DFT results

AM05 predicts that tetragonal YZr3 (P4/mmm, No. 123) has an E_form of 0.09 eV per atom.
rev-vdW-DF2 gives tetragonal Na3H2At (I4/mmm, No. 139) an E_form of -0.57 eV per atom.
DFT-LDA gives tetragonal RhCu5 (P4/mmm, No. 123) an E_form of 0.05 eV per atom.
r²SCAN gives hexagonal ordered BaZnGe0.5Sn0.5 (P-6m2, No. 187) an E_form of -0.60 eV per atom.
MACE-MPA-0 (machine-learned potential) predicts that W8Al3B (P422) has an E_form of 0.04 eV per atom.
PET-MAD-S 1.6 (machine-learned potential) predicts that tetragonal ordered ZnS0.2Te0.8 (I-4, No. 82) has an E_form of -0.66 eV per atom.
MACE-MPA-0+D3(BJ) (machine-learned potential) predicts that tetragonal Sr2GaNbO6 (I4/m, No. 87) has an E_form of -2.90 eV per atom.
HSE gives trigonal SrNi2F6 (P-31m, No. 162) an E_form of -3.02 eV per atom.
AM05 predicts that rhombohedral ordered HgS0.25Se0.5Te0.25 (R3m, No. 160) has an E_form of -0.18 eV per atom.
r²SCAN predicts that tetragonal MgGaAl (I4mm, No. 107) has an E_form of 0.01 eV per atom.
PBEsol+SOC predicts that trigonal Al3P2As (P3m1, No. 156) (remark: doubtful: it includes the strain energy of another functional's geometry) has an E_form of -0.52 eV per atom.
r²SCAN gives monoclinic NaCd2AlSe3S (Cm, No. 8) an E_form of -1.02 eV per atom.
MACE-MPA-0 (machine-learned potential) gives Sc2RhPd (P4/mmm) an E_form of -0.97 eV per atom.
GGA-PBEsol predicts that SrCaPb2TeS3 (Pm) has an E_form of -1.23 eV per atom.
GGA-PBEsol predicts that orthorhombic LaYPdZn (Amm2, No. 38) has an E_form of -0.53 eV per atom.
GGA-PBEsol predicts that rhombohedral Sc2Se3 (R-3c, No. 167) has an E_form of -1.68 eV per atom.
GGA-PBEsol gives Y2Sc4In2PN (I4/mmm) an E_form of -0.98 eV per atom.
HSE gives tetragonal ordered Hg0.5Cd0.5C2N2S2 (I-4, No. 82) (remark: doubtful: it includes the strain energy of another functional's geometry) an E_form of 0.17 eV per atom.
DFT-LDA predicts that TiSiO4 (Cmmm) has an E_form of -3.24 eV per atom.
HSE predicts that tetragonal AgHg2GaSe4 (I-42m, No. 121) has an E_form of -0.45 eV per atom.
GGA-PBEsol predicts that rhombohedral ordered Mg0.25Zn0.75S0.75Se0.25 (R3m, No. 160) has an E_form of -0.92 eV per atom.
HSE06+D3(BJ) predicts that trigonal Zr3S3SeTe2 (P31m, No. 157) has an E_form of -1.53 eV per atom.
r2SCAN+SOC gives cubic ordered AgBr0.75I0.25 (Pm-3m, No. 221) an E_form of -0.50 eV per atom.
GGA-PBEsol predicts that monoclinic SrLaI5 (C2/c, No. 15) has an E_form of -1.77 eV per atom.